RPBE//r2SCAN+rVV10 predicts that the reaction O-H* + O-Co(C5H5)* → (O)2Co* + CpH (later ligand exchange; following O-H* + CoCp2 → O-Co(C5H5)* + CpH; the grafted Co is bonded to one O and one OH of the surface) on a-SiO2 surface, OH coverage 4.1 nm⁻² (surface cell area 1.45 nm²) (remark: not checked against measurements; one patch of a glass that a learned potential made) has an energy of reaction to the separated products of 1.07 eV, a reaction energy to the adsorbed products, before desorption of 0.76 eV and a desorption energy of the gas-phase product of 0.30 eV.
HSE06-D3(BJ)//r2SCAN+rVV10 predicts that the reaction H* + H* → H2(g) (recombinative desorption) at the two atoms of one dimer (Si-H and Si-H) on otherwise clean Si(001)-2×1, with one Ge atom just under the site (2.36 nm² cell) (remark: not checked against measurements) has an energy of reaction to the separated products of 2.02 eV, a reaction energy to the adsorbed products, before desorption of 1.93 eV and a desorption energy of the gas-phase product of 0.10 eV.
HSE06-D3(BJ)//r2SCAN+rVV10 predicts that the reaction Ru(tmm)(CO)2* + H2 → Ru(tmm)(CO)2(H2) (which leaves the surface) on amorphous Si3N4 with 4.3 NH2 and 4.3 NH per nm², carrying the product of Ru(tmm)(CO)3 → Ru(tmm)(CO)2* + CO (1.16 nm² surface unit cell) (remark: not checked against measurements; its edge-sharing tetrahedra may be unusually reactive; one patch of a glass that a learned potential made; the slab has a lower form) has a ΔE, separated reactants → adsorbed products of 0.11 eV, a reaction energy between isolated reactants and isolated products of 0.94 eV and an E_des of the gaseous product of 0.83 eV.
RPBE//r2SCAN+rVV10 gives the etch step *TiF2 + HCl(g) → *TiF2-Cl + H (on 1 O) (HCl splitting its H-Cl bond) on TiO2(110) (rutile, fluorinated, terminal F: 5.2 nm⁻², bridging F: 5.2 nm⁻²) (initial-state bond distances from one Ti at the site: 1.86, 1.90, 1.90 and 2.02 Å to O, 1.97 and 1.97 Å to F, surface cell of 1.15 nm²) (remark: not checked against measurements; a surface atom is also pulled from its site; sensitive to the slab's thickness; the surface is metastable, as it has a lower form) a reaction energy from the separated reactants to the product of 1.00 eV.
rev-vdW-DF2//r2SCAN+rVV10 predicts that the etch step *Ga + *OH + HCl(g) → *Ga-Cl + H2O(g) (HCl turning OH into H2O) on GaN(10-10), with one OH on each top Ga and one H on each top N (0.99 nm² cell) (remark: not checked against measurements) has a ΔE_rxn with reactants and products at infinite separation of -0.54 eV, a reaction energy from separated reactants to adsorbed products of -1.07 eV and a desorption energy E_des of the volatile product of 0.54 eV.
optB88-vdW//rev-vdW-DF2 predicts that cyclo[CH(O)CHCH2CHCHCH](ads) + O(ads) → cyclo[CCH(O)CHCH2CHCH](ads) + OH(ads) on Ir(211) (remark: not checked against measurements) has an energy of reaction with all species adsorbed separately of 0.49 eV.
rev-vdW-DF2 gives the reaction CH3OH* → CH2OH* + H* on Co/Si-terminated CoSi2(110) (remark: not checked against measurements) an energy of reaction with all species adsorbed separately of 0.04 eV.
rev-vdW-DF2 gives the reaction Me-amd* + H2O* → HMe-amd* + OH* on Ru(10-15) (HMe-amd: N,N'-dimethylacetamidine, Me-amd: N,N'-dimethylacetamidinate) (remark: not checked against measurements) an energy of reaction with all species adsorbed separately of -0.43 eV.
rev-vdW-DF2 gives the surface dissociation step N2(ad) → 2 N(ad) on rhodium(111) with a pre-existing chlorine coverage of 7.0 atoms per nm² (1.01 nm² surface supercell) (remark: not checked against measurements) an energy of reaction with all species adsorbed separately of 1.09 eV.
rev-vdW-DF2//r2SCAN+rVV10 predicts that the reaction Ru(tmm)(CO)3 → Ru(tmm)(CO)2* + CO* (Ru(tmm)(CO)3 = tricarbonyl(trimethylenemethane)ruthenium) at a full inhibitor layer of (dimethylamino)trimethylsilane (bound by SiMe3(NMe2) → SiC5H14N* + ½ H2; 2.0 per nm²) on bare W(110) slab (1.48 nm² surface unit cell) (remark: not checked against measurements; the inhibitors move aside, over an unknown barrier) has a ΔE, separated reactants → adsorbed products of -2.96 eV.
r2SCAN+rVV10//rev-vdW-DF2 gives N(CH3)3(ads) → CH3N(CH2)CH3(ads) + H(ads) on Al-terminated Al3Ta(110) (remark: not checked against measurements) an energy of reaction with all species adsorbed separately of 0.39 eV.
ωB97M-V//r2SCAN+rVV10 predicts that the reaction O-H* + BCl3 → O-BCl2* + HCl on amorphous Si2N2O with surface coverages of 1.7 nm⁻² for NH2, 3.4 nm⁻² for OH and 3.4 nm⁻² for NH (1.18 nm² surface unit cell) (remark: not checked against measurements; its edge-sharing tetrahedra may be unusually reactive; one patch of a glass that a learned potential made; the slab has a lower form) has a reaction energy between isolated reactants and isolated products of -0.88 eV.
rev-vdW-DF2//r2SCAN+rVV10 predicts that the reaction HfCp(NMe2)3 → Hf(C5H5)(NMe2)2* + NMe2* (HfCp(NMe2)3 = (cyclopentadienyl)tris(dimethylamido)hafnium) on amorphous WO3 with 4.1 OH per nm² (a model of tungsten's native oxide) (1.46 nm² cell) (remark: not checked against measurements; one patch of a glass that a learned potential made) has a ΔE, separated reactants → adsorbed products of -1.57 eV.
RPBE//rev-vdW-DF2 predicts that the reaction CF3C(O)2CHC(O)CF(O)O* → CF3C(O)2CHCO* + OCFO* on Cu(111) (remark: not checked against measurements) has an energy of reaction with all species adsorbed separately of -1.85 eV.
HSE06-D3(BJ)//r2SCAN+rVV10 gives the etch step (*Si)3SiF + ClF(g) → (*Si)2SiF2 + *SiCl (ClF breaking the Si-Si back bond) on F-terminated Si(111) with one F per top-layer Si atom (surface unit cell of 1.15 nm²) (remark: not checked against measurements; a ligand bridges two atoms, which the equation doesn't show; other bonds change too) a reaction energy from the separated reactants to the product of -2.29 eV.
r2SCAN+rVV10 gives the reaction O-H* + MoOCl4 → O-MoOCl3* + HCl at a full inhibitor layer of ethanol (bound by EtOH + OH* → C2H5O* + H2O; 5.4 per nm²) on amorphous Al2O3 with 7.2×10¹⁴ OH/cm² (1.11 nm² surface unit cell) (remark: not checked against measurements; one patch of a glass that a learned potential made; the separated products may be too high; the slab has a lower form) a reaction energy between isolated reactants and isolated products of -0.42 eV.
r2SCAN+rVV10//rev-vdW-DF2 predicts that surface decomposition of SiH3F* to SiH2F* + H* on the Si termination of tetragonal-phase MoSi2(112) (remark: not checked against measurements) has an energy of reaction with all species adsorbed separately of -1.18 eV.
rev-vdW-DF2 gives the CH3CH2C(C)O* + O* → CH3CHC(C)O* + OH* step on the (321) surface of Mo (remark: not checked against measurements) an energy of reaction with all species adsorbed separately of 0.54 eV.
r2SCAN on r2SCAN+rVV10 geometries predicts that the reaction Si-O + H2O → Si-OH + H-O of one molecule with one Si-O bond in organosilicate glass (SiCOH) with CH2 as a quarter of its bridges (modelled as Si32C16O48H32) (lowest found in a search over such bonds) (remark: the same calculation in r2SCAN+rVV10 missed its lab check on reaction energies; the glass is a bond-switching model) has a ΔrE relative to the infinitely separated molecule and glass, negative if exoergic of -0.26 eV.
rev-vdW-DF2 predicts that the reaction Al(dmap)(CH3)* → Al(dmap)* + CH3* on Al-terminated θ-CuAl2(001) (dmap: 1-dimethylamino-2-propoxide) (remark: this method puts whole depositions too far uphill) has an energy of reaction with all species adsorbed separately of 0.27 eV.
r2SCAN+rVV10//rev-vdW-DF2 gives the dissociation of adsorbed Ti(NH2)Cl into adsorbed Ti(NH2) and Cl on the N/Ti-terminated TiN(100) surface (remark: this method puts whole depositions too far uphill) an energy of reaction with all species adsorbed separately of 1.51 eV.
optB88-vdW//rev-vdW-DF2 gives the reaction Ti(C6H6)* → Ti* + C6H6* on Si-terminated C49-TiSi2(021) (axes a < c < b) (remark: this method puts whole depositions too far uphill) an energy of reaction with all species adsorbed separately of 1.57 eV.
r2SCAN+rVV10 predicts that the reaction P (adatom) + Si (top layer) → P (top layer) + Si (adatom) (an adatom's exchange into the top layer) on 2×1-reconstructed clean Si(001) surface at −3.0% biaxial in-plane strain (surface cell area 2.22 nm²) (remark: not checked against measurements) has a ΔE_rxn of 0.44 eV and an energy of reaction to the product, lowest-energy site found of -0.03 eV.
RPBE//rev-vdW-DF2 gives cyclo[CCCHCHCH]* ⟶ CCHCHCHC* on IrAl(110) with mixed Al/Ir termination (remark: not checked against measurements) an energy of reaction with all species adsorbed separately of -0.35 eV.
rev-vdW-DF2 on r2SCAN+rVV10 geometries gives the reaction Si-CH3 + HF → Si-F + CH4 of one molecule with one Si-CH3 bond in hydrogenated amorphous silicon carbide (a-SiC:H, 42 at.% H, Si40C44H60 cell) (at one 1.88 Å bond picked for a low transition state, with the attacked Si bonded to 2 C and 2 Si, and the leaving C to 3 H and 1 Si at angles of 108°, 109° and 114° to the bond) (remark: the same calculation in r2SCAN+rVV10 missed its lab check on reaction energies; the glass is a bond-switching model) a reaction energy E_rxn (w.r.t. the isolated molecule and bare glass, by-product outgassed, negative if downhill) of -1.63 eV.
optB88-vdW//rev-vdW-DF2 predicts that the elementary step *PtO → *Pt + *O on Pt(111) (remark: this method puts whole depositions too far uphill) has an energy of reaction with all species adsorbed separately of 0.07 eV.
optB88-vdW//rev-vdW-DF2 predicts that the surface reaction CH3CH2CH2* → CH3CHCH2* + H* on the Ni-terminated δ-Ni2Si(100) surface (axes b < a < c) (remark: not checked against measurements) has an energy of reaction with all species adsorbed separately of -0.23 eV.
PBE0-D3(BJ) on r2SCAN+rVV10 geometries gives the reaction B-C + H2 → B-H + H-C of one molecule with one B-C bond in amorphous SiBCN with 8 at.% H (Si28B24N54C8H10 model) (lowest obtained in a survey of bonds of the same type) (remark: the same calculation in r2SCAN+rVV10 missed its lab check on reaction energies; the glass is a bond-switching model; this glass's gap and easiest reactions may be those of defects; the attacked bond doesn't fully break) a ΔrE relative to the infinitely separated molecule and glass, negative if exoergic of -1.52 eV.
HSE06-D3(BJ)//r2SCAN+rVV10 gives the reaction O-H* + Ru(PhEt)(Et-chd) → O-Ru(PhEt)(Et-chd·H)* (Ru(PhEt)(Et-chd) = (1-ethyl-1,4-cyclohexadiene)(ethylbenzene)ruthenium) on hydroxylated (-111) surface of monoclinic ZrO2, with 4.5 bridging OH groups per nm² (1.33 nm² surface unit cell) (remark: not checked against measurements) a ΔE, separated reactants → adsorbed products of -0.40 eV.
r2SCAN+rVV10 predicts that the reaction O-Hf(C5H5)(NMe2)2* + H2O → O-Hf(C5H5)(NMe2)(OH)* + HNMe2 (co-reactant's ligand exchange; following O-H* + HfCp(NMe2)3 → O-Hf(C5H5)(NMe2)2* + HNMe2; the grafted Hf is bonded to one O and one OH of the surface) on hydroxylated (0001) slab of hexagonal La2O3 bearing 10.0 OH per square nanometer of surface (surface cell area 1.20 nm²) (remark: not checked against measurements; other bonds change too) has an energy of the separated products relative to the separated reactants of -1.34 eV.
optB88-vdW//rev-vdW-DF2 predicts that the reaction Al(N(CH3)2)* + H* → Al* + HN(CH3)2* on Al/Ni-terminated NiAl(110) (remark: this method puts whole depositions too far uphill) has an energy of reaction with all species adsorbed separately of 0.58 eV.
r2SCAN+rVV10//rev-vdW-DF2 gives the dissociation of adsorbed NH2 into adsorbed NH and H on the Ni/Si-terminated NiSi(111) surface (remark: not checked against measurements) an energy of reaction with all species adsorbed separately of -0.29 eV.